Simulation summary

Q: What does GGA-PBE give for orthorhombic YbH2 [Pnma, orthorhombic]?
A: The computed E_gap is 0.26 eV.

Task: estimate the r2SCAN+D3(BJ) result for neutral V_Hf in trigonal ordered Hf0.5Zr0.5STe [P3m1, trigonal] (calculated in a cell of 24 atoms).
Answer: density of states N(E) averaged over approximately EF ± 0.4 eV 0.177 states/eV per atom